PET-OMat-S (machine-learned potential) run on Sc8Ru6CoRh [Cmmm] finished: ΔE_f = -0.56 eV/atom
WC run on KIBr [C2/m] finished: ΔE_f = -1.40 eV/atom
OFR2 run on ordered AlAs0.4Sb0.6 [Cm] (remark: doubtful: it includes the strain energy of another functional's geometry) finished: ΔE_f = -0.32 eV/atom
TM run on In2Sb2Se3Te3 [P1] (remark: doubtful: it includes the strain energy of another functional's geometry) finished: ΔE_f = -0.28 eV/atom